Simulation summary

formula & space group & functional & remark & directionally averaged hole effective mass (harmonic mean) [m0] \\
\hline
Al₂YLaO₆ & #44 & r2SCAN & doubtful & 1.049 \\